Simulation summary

compound; space group; case; theory; remark; result
amorphous phase of In-Ga-Zn-O with 2:1:1 cation stoichiometry; -; "O atom (bonded to 4 In; 2.63 Å from the defect) at an O vacancy (charge 0; the missing O was bonded to 3 In; nearest metals In at 1.7 Å, In at 1.9 Å, In at 2.3 Å, In at 3.1 Å and Ga at 3.3 Å)"; r²SCAN; "such values missed their lab check; a learned potential made the glass"; "¹⁷O quadrupolar coupling constant C_Q 3.07 MHz; ηQ 0.50"
amorphous phase of In-Ga-Zn-O with 1:1:4 cation stoichiometry; -; O atom (bonded to 1 In and 3 Zn at 1.95 to 2.12 Å), defect-free, melt-quenched sample 4; HSE06 on r2SCAN geometries; "such values missed their lab check; a learned potential made the glass"; ¹⁷O quadrupolar coupling constant C_Q 1.32 MHz
the reaction Mo(HF)NF* → MoNF* + HF* on Mo/N-terminated β-Mo2N(001); -; -; r2SCAN+rVV10//rev-vdW-DF2; "the same calculation in rev-vdW-DF2 missed its lab check; no saddle, as the path falls straight to the products"; energy of the highest point on the proposed path relative to the adsorbed reactant 0.10 eV
2H-MoS2 (P63/mmc) containing 2.3×10²¹ cm⁻³ substitutional N_S defects (6.25% of S sites); -; neutral dopants periodically arranged in the layered bulk, cell fixed to the undoped r2SCAN+rVV10 one, spin-orbit interaction omitted; TASK on r2SCAN+rVV10 geometries; "not checked against measurements; its carriers are neither clearly free nor bound; the valence band edge is ill-defined"; "Ev(doped) − Ev(undoped) for the lowest sublevel of the split edge -0.446 eV; spectral weight of the lowest VBM-derived level 49 %; doping-induced shift of the second-lowest VBM-derived level 0.839 eV; spectral weight w of the second-lowest-lying state split from the VB edge 43 %"
gaseous PtMe2(cod)⁺; -; doublet, cation of: (1,5-cyclooctadiene)dimethylplatinum; ωB97X-D3(BJ); -; zero-point vibrational energy 7.014 eV
sublimation Al2(C6H14NO)2(Me)4(s) → Al2(C6H14NO)2(Me)4(g) (C6H14NO has SMILES CNCC(C)(C)C[O-]); -; P21/c molecular crystal with 2 formula units in the primitive unit cell; rev-vdW-DF2; "this method missed its lab check on differences between like compounds; this functional's sublimation energies depend on the pseudopotentials"; "magnitude of the static lattice energy (vibrations neglected) 147.7 kJ mol⁻¹; ΔH_sub(298 K) estimated as ΔE_static − 2RT 142.8 kJ mol⁻¹; static sublimation energy without molecular relaxation 158.7 kJ mol⁻¹; intramolecular energy change on going from the crystal conformation to the relaxed gas-phase conformation -10.9 kJ mol⁻¹"
H2 adsorbed on Al-terminated θ-CuAl2(001) precovered with 2.7 (Cp) per nm²; -; 1.83 nm² cell; optB88-vdW//rev-vdW-DF2; "the same calculation in rev-vdW-DF2 missed its lab check on clean surfaces; the clean surface's cell may differ in width"; change in adsorbate binding energy from the clean surface (positive = weakened, negative = strengthened) -0.05 eV
amorphous InGaZnO4; -; "Ga atom (bonded to 4 O; 3.76 Å from the defect) at an O vacancy holding two H (charge 0; as two H on metals; the missing O was bonded to 1 Ga and 2 Zn; nearest metals Zn at 1.5 Å, Zn at 2.7 Å, Zn at 2.8 Å, Zn at 3.5 Å and Ga at 3.5 Å)"; HSE06 on r2SCAN geometries; "such values missed their lab check; a learned potential made the glass; the structure isn't a minimum in HSE06; includes a lasting rearrangement of the glass"; ⁷¹Ga NMR quadrupolar coupling parameter C_Q 7.6 MHz
hexacoordinate site on the (100) face of ScF3; -; top Sc atom (originally bonded to 6 F) carrying 1 CH3 (the surface has 1 F fewer), A = 1.62 nm² per surface cell; r2SCAN+rVV10; -; "Bader atomic charge of Sc 2.16 e; sum of the Bader charges of the ligands -0.56 e; outward displacement of the Sc atom 0.06 Å; shortest bond length between the Sc atom and the surface 2.07 Å; CN of Sc to the surface (remaining bonds, excluding ligands) 5"
the reaction 2 MoOF4(g) + 3/2 SiH4(g) → Mo(s) + MoO2F2(g) + 3/2 SiF4(g) + 3 H2(g); -; -; ωB97M(2) with measured sublimation enthalpies; the same calculation in ωB97M-V missed its lab check; reaction enthalpy at 298 K -7.35 eV
In atom adsorbed on the surface of a freestanding 1T-PtSe2 monolayer; -; -; r2SCAN+rVV10; -; most stable charge state for EF at midgap 1 e
La2InSi2; Pbam; r2SCAN cell and atomic positions, with b > a > c; LAK + Boltzmann transport with a constant mean free path; "the same calculation in r2SCAN missed its lab check; a component's sign depends on the scattering that is assumed; so anisotropic that a polycrystal's value can lie far from the mean"; "ordinary low-field Hall coefficient RH for B ∥ a at 295 K (negative for electrons) 1.76 ×10⁻¹⁰ m³/C; 295 K ordinary Hall coeff. (low field, B along b, − for electrons, + for holes) 3.09 ×10⁻¹⁰ m³/C; ordinary weak-field Hall coefficient at 295 K with the field along the c axis (negative for electron-like carriers) 29.6 ×10⁻¹⁰ m³/C; direction-averaged initial slope dρ_H/dB of the ordinary Hall resistivity at 295 K (negative if electron-like) 11.5 ×10⁻¹⁰ m³/C"